Ba2Sr3Sb3 [P63/mcm] | r2SCAN+rVV10 | N(E_F) 0.13 per eV per atom
hexagonal Mg₅Ag [P-62m, no. 189] | DFT-r2SCAN | N(E_F) 0.26 per eV per atom